Simulation summary

cluster of 6 Nb atoms on the bare MgO(100) surface, most favorable adsorption geometry found, cluster unreacted with the surface by GGA-PBEsol (remark: the same calculation in r2SCAN+rVV10 missed its lab check) -> Eb/n relative to isolated adatoms (positive = attractive) 3.59 eV, binding energy of one atom to the rest of the adsorbed cluster, relative to an isolated adatom (positive if bound) 4.68 eV, E_f/atom, referenced to the bulk metal 2.37 eV, binding energy relative to separate adsorbed clusters of 4 and 2 atoms (positive if bound) 3.90 eV, binding energy relative to separate adsorbed clusters of 3 and 3 atoms (positive if bound) 5.90 eV
cluster of 6 Mn atoms on the bare InP(110) surface, most favorable adsorption geometry found, cluster unreacted with the surface by r2SCAN+rVV10 (remark: this method missed its lab check; the intact adatom is only metastable; a larger cell may hold a lower, longer shape; rests on an intact structure that is metastable against reacting with the surface; the flat form isn't level) -> Eb/n relative to isolated adatoms (positive = attractive) 0.22 eV
a 6-atom Sn cluster on bare Ge(100), with buckled dimers (p(2×2)), lowest form found, unreacted with the surface by HSE06+D3(BJ)//r2SCAN+rVV10 (remark: the same calculation in r2SCAN+rVV10 missed its lab check; a larger cell may hold a lower, longer shape; rests on an intact structure that is metastable against reacting with the surface; the flat form isn't level) -> Eb/n relative to isolated adatoms (positive = attractive) 0.37 eV, energy released per atom on forming the adsorbed cluster from free gas-phase atoms (positive if exothermic) 3.58 eV, binding energy relative to separate adsorbed clusters of 4 and 2 atoms (positive if bound) 0.14 eV
Ir_5 cluster on the clean m-WO3(001) surface, most favorable adsorption geometry found, cluster unreacted with the surface by rev-vdW-DF2 (remark: the same calculation in r2SCAN+rVV10 missed its lab check; an atom lies within the surface) -> Eb/n relative to isolated adatoms (positive = attractive) 1.34 eV, binding energy of one atom to the rest of the adsorbed cluster, relative to an isolated adatom (positive if bound) 1.83 eV